formula  space group  method  E_f [eV atom⁻¹]
Zr5Ga  Cmmm  DFT-r2SCAN  -0.20
Rb2NaGaO3  C2/m  DFT-r2SCAN  -1.75